InSe on SnS was studied in r2SCAN+rVV10, where its adhesion energy equals 15.2 meV/Å^2, its interlayer separation equals 3.40 Å and its interface dipole (ID) equals 0.0309 eV.
a Mo₀.₂₅W₀.₇₅S₂/WTe₂ van der Waals heterostructure was studied in r2SCAN+rVV10, where its adhesion energy equals 17.7 meV/Å^2, its interlayer separation equals 3.66 Å and its interface dipole (ID) equals 0.0898 eV.
a PtSTe/PtSe₂ van der Waals heterostructure was studied in r2SCAN+rVV10, where its adhesion energy equals 15.3 meV/Å^2, its interlayer separation equals 3.60 Å and its interface dipole (ID) equals -0.265 eV.
a SnS₂/MgPSe₃ van der Waals heterostructure was studied in r2SCAN+rVV10, where its adhesion energy equals 11.9 meV/Å^2, its interlayer separation equals 3.55 Å and its interface dipole (ID) equals 0.0422 eV.
MgAl2S4 on PtTeSe was studied in r2SCAN+rVV10, where its adhesion energy equals 13.1 meV/Å^2, its interlayer separation equals 3.49 Å and its interface dipole (ID) equals -0.175 eV.
Within r2SCAN+rVV10, an InSe/MgPSe₃ van der Waals heterostructure is found to have an adhesion energy of 11.5 meV/Å^2, an interlayer separation of 3.52 Å and an interface dipole (ID) of 0.0526 eV.
phosphorene on MoS2 was studied in r2SCAN+rVV10, where its adhesion energy equals 19.1 meV/Å^2, its interlayer separation equals 3.39 Å and its interface dipole (ID) equals -0.0236 eV.
Within r2SCAN+rVV10, a MgI₂/HfS₂ van der Waals heterostructure is found to have an adhesion energy of 11.0 meV/Å^2, an interlayer separation of 3.55 Å and an interface dipole (ID) of -0.100 eV.
Within r2SCAN+rVV10, an AlOCl/HfSSe van der Waals heterostructure is found to have an adhesion energy of 11.5 meV/Å^2, an interlayer separation of 3.44 Å and an interface dipole (ID) of -0.0916 eV.
Within r2SCAN+rVV10, Bi2Se3 on WSe2 (remark: unreliable, as it has next to no gap) is found to have an adhesion energy of 15.3 meV/Å^2 and an interlayer separation of 3.45 Å.
Within r2SCAN+rVV10, a ZrS₂/WSe₂ van der Waals heterostructure is found to have an adhesion energy of 15.7 meV/Å^2, an interlayer separation of 3.37 Å and an interface dipole (ID) of 0.125 eV.
Within r2SCAN+rVV10, Sb2Te3 on GeH is found to have an adhesion energy of 9.07 meV/Å^2, an interlayer separation of 2.78 Å and an interface dipole (ID) of -0.00168 eV.
Within r2SCAN+rVV10, a SrFI/PtSTe van der Waals heterostructure is found to have an adhesion energy of 10.6 meV/Å^2, an interlayer separation of 3.92 Å and an interface dipole (ID) of -0.101 eV.
Within r2SCAN+rVV10, an InOCl/phosphorene van der Waals heterostructure is found to have an adhesion energy of 11.5 meV/Å^2, an interlayer separation of 3.43 Å and an interface dipole (ID) of -0.0530 eV.
a PtS₂/SnSe₂ van der Waals heterostructure was studied in r2SCAN+rVV10, where its adhesion energy equals 13.6 meV/Å^2, its interlayer separation equals 3.40 Å and its interface dipole (ID) equals 0.0603 eV.
Within r2SCAN+rVV10, a ZrSSe/WSe₂ van der Waals heterostructure is found to have an adhesion energy of 15.7 meV/Å^2, an interlayer separation of 3.45 Å and an interface dipole (ID) of 0.117 eV.